{"compound": "MgLiVO4", "space_group": "Cmcm", "system": "at 10 GPa", "method": "hybrid DFT (HSE06)", "maximum distance from V to its first-shell neighbors [Å]": 1.721, "(V − V_0)/V_0 [%]": -7.776}
{"compound": "V4NiPd", "space_group": "Cmmm", "system": "-1.5% biaxial strain in the (001) plane", "method": "DFT (r2SCAN)", "maximum distance from V to its first-shell neighbors [Å]": 2.821, "perpendicular strain ε_⊥ along the (001) normal [%]": 2.456}
{"compound": "Zn3V2O8", "space_group": "P-1", "system": "at 5 GPa", "method": "DFT (r2SCAN)", "maximum distance from V to its first-shell neighbors [Å]": 1.737, "(V − V_0)/V_0 [%]": -6.650}
{"compound": "Ba2V3O9", "space_group": "P21", "system": "+1.5% uniaxial strain along [001]", "method": "DFT (r2SCAN)", "maximum distance from V to its first-shell neighbors [Å]": 1.827}
{"compound": "Tl3VO4", "space_group": "Imm2", "system": "-0.75% uniaxial strain along [100]", "method": "DFT (r2SCAN)", "maximum distance from V to its first-shell neighbors [Å]": 1.729, "mean lateral strain ε_lat [%]": 0.283}
{"compound": "MoPt2-type VPt2", "space_group": "Immm", "method": "DFT (r2SCAN)", "maximum distance from V to its first-shell neighbors [Å]": 2.842}
{"compound": "Cs2VI3F", "space_group": "Immm", "system": "+1% uniaxial strain along [010]", "method": "hybrid DFT (HSE06)", "maximum distance from V to its first-shell neighbors [Å]": 2.147, "mean lateral strain ε_lat [%]": -0.194}
{"compound": "Sc3VO4Br4", "space_group": "Fmm2", "system": "at 1.5 GPa", "method": "r²SCAN+D3(BJ)", "maximum distance from V to its first-shell neighbors [Å]": 2.133, "(V − V_0)/V_0 [%]": -3.903}